HLE16 run on PbHgS₂ (lead mercury sulfide) (space group P2₁/m) finished: directional harmonic mean hole mass ⟨1/mh*⟩⁻¹ = 1.131 m0
DFT (r2SCAN) run on Sc₅Pt₄Li intermetallic (space group P4/mmm), -0.8% equibiaxial strain in (001) finished: strain component in the direction normal to (001) = 0.618 %